Computed values

compound	case	theory	remark	A$_{iso}$(²⁹Si) [MHz]	anisotropic HF interaction constant b for ²⁹Si (defined by A∥ = a + 2b) [MHz]
Si	Ga–Zn complex ($\mathrm{Ga_{Si}}$–$\mathrm{Zn_{Si}}$), charge 0, spin 1/2, about Cs symmetry, nucleus: Si with 4 Si at 2.36 to 2.37 Å, 3.82 Å from the atom with the most spin, mean of 2 alike	r2SCAN on HSE06 geometries	probably depends on the cell's size; the isotropic part lacks core polarization	-6.77	-2.62